Simulation summary

cubic Cs6PtI2 [No. 225] by PBE → density ρ 3.48 g cm⁻³, E_compound − E_competing phases 105 meV atom⁻¹, cohesion energy 1.99 eV atom⁻¹, N(E_F) 0.16 per eV per atom